DFT results

Q: What does MEAM (force field) give for MnFe5Co6 (space group Cmmm, #65)?
A: The lowest optical phonon at the zone centre (negative if imaginary) is 128.9 cm⁻¹.

Task: estimate the SevenNet-l3i5 (machine-learned potential) result for CuZnP2O7 (space group C2/c, #15).
Answer: volume 11 Å³/atom